Calculated properties

Formula, Case, Method, Remark, C_Q (e²qQ/h) of ¹⁷O [MHz], Quadrupole asymmetry parameter η
low-density amorphous InGaZnO₄ (5.24 g/cm³), "O atom (bonded to 1 In, 1 Ga and 1 Zn at 1.87 to 2.04 Å), pristine, quenched model 8", r²SCAN, such values missed their lab check; a learned potential made the glass, 5.07, 0.65